DFT results

compound  case  method  remark  energy change on adsorption of the intact molecule (negative if bound) [eV]
amorphous SiO2 with 4.1×10¹⁴ OH/cm²  RuO4 adsorbed on a full inhibitor layer of CF3COOH (bound by CF3COOH + OH* → C2O2F3* + H2O; 3.4 per nm²), surface cell area 1.45 nm²  r²SCAN+rVV10  not checked against measurements; one patch of a glass that a learned potential made; the slab has a lower form  -0.47
bare Ru(10-10) slab  butanethiol adsorbed, surface cell area 0.92 nm²  rev-vdW-DF2//r²SCAN+rVV10  this method missed its lab check on desorption; its electronic state is in doubt; r2SCAN+rVV10's magnetism here may be an artefact  -2.08
a-Si3N4 with an areal density of 4.3 per nm² for NH2 and 4.3 per nm² for NH  tricarbonyl(2,3-dimethylbutadiene)ruthenium adsorbed on a full inhibitor layer of acetylacetone (enol) (bound by Hacac + NH2* → C5H7O2* + NH3; 3.4 per nm²), surface cell area 1.16 nm²  rev-vdW-DF2//r²SCAN+rVV10  not checked against measurements; one patch of a glass that a learned potential made; the slab has a lower form  -0.53
bare Mo(110) slab  tetrakis(dimethylamido)hafnium adsorbed on a full inhibitor layer of acetylacetone (enol) (bound by Hacac → C5H7O2* + ½ H2; 3.3 per nm²), surface cell area 1.54 nm²  r²SCAN+rVV10  not checked against measurements  -0.76
amorphous Al2O3 with 7.2×10¹⁴ OH/cm²  HfCl4 adsorbed on a full inhibitor layer of acetic acid (bound by AcOH + OH* → C2H3O2* + H2O; 5.4 per nm²), less one molecule per cell,, surface cell area 1.11 nm²  r²SCAN+rVV10  not checked against measurements; includes a rearrangement of the surface; one patch of a glass that a learned potential made; the reference layer relaxed to a lower form; the slab has a lower form  -1.74
bare W(110)  tetrakis(dimethylamido)hafnium adsorbed on a full inhibitor layer of benzaldehyde (bound by benzaldehyde → C7H5O* + ½ H2; 2.0 per nm²), less one molecule per cell,, 1.48 nm² cell  optB88-vdW//r²SCAN+rVV10  not checked against measurements  -1.93
TiN(111) surface with a full O monolayer at bulk-continuation N sites, one in three O present as O-H  tricarbonyl(trimethylenemethane)ruthenium adsorbed on a full inhibitor layer of trimethoxy(propyl)silane (bound by Si(nPr)(OMe)3 + H* → SiC5H13O2* + CH4O; 1.8 per nm²), less one molecule per cell,, surface cell area 1.62 nm²  optB88-vdW//r²SCAN+rVV10  not checked against measurements  -0.99
bare Cu(100) slab  butanethiol adsorbed, surface cell area 1.01 nm²  optB88-vdW//r²SCAN+rVV10  not checked against measurements  -1.08
amorphous TiO2 with 4.1×10¹⁴ OH/cm²  H2O adsorbed on a full inhibitor layer of (dimethylamino)trimethylsilane (bound by SiMe3(NMe2) + H* → SiC3H9* + C2H7N; 3.4 per nm²), surface cell area 1.46 nm²  r²SCAN+rVV10  this method missed its lab check on layers' densities and losses; one patch of a glass that a learned potential made  -0.47
amorphous HfO2 with 6.7×10¹⁴ OH/cm²  tetrakis(tert-butoxo)hafnium adsorbed on a full inhibitor layer of aniline (bound by aniline + OH* → C6H6N* + H2O; 4.2 per nm²), surface cell area 1.19 nm²  HSE06-D3(BJ)//r²SCAN+rVV10  not checked against measurements; crowded by its periodic images; one patch of a glass that a learned potential made  -1.08
m-ZrO2(-111) hydroxylated with 4.5 bridging OH nm⁻²  tetrakis(dimethylamido)hafnium adsorbed on a full inhibitor layer of bis(dimethylamino)dimethylsilane (bound by SiMe2(NMe2)2 + H* → SiC4H12N* + C2H7N; 2.3 per nm²), surface cell area 1.33 nm²  optB88-vdW//r²SCAN+rVV10  not checked against measurements; the reference layer relaxed to a lower form  -0.76
bare Pt(111)  bis(dimethylamino)dimethylsilane adsorbed, 1.07 nm² cell  optB88-vdW//r²SCAN+rVV10  not checked against measurements; its electronic state is in doubt  -1.67